Calculated properties

| crystal | symmetry | case | method | remark | ⁶⁹Ga isotropic hyperfine coupling [MHz] | ⁶⁹Ga anisotropic hyperfine parameter b (A∥ = a + 2b) [MHz] |
|---|---|---|---|---|---|---|
| wurtzite GaN | P63mc | Ta_Ga center, charge +1, spin 1/2, about Cs symmetry, nucleus: Ga with 4 N at 1.94 to 1.98 Å, 3.31 Å from the atom with the most spin | DD-PBE0 on HSE06 geometries | the isotropic part lacks core polarization | 139 | 5.93 |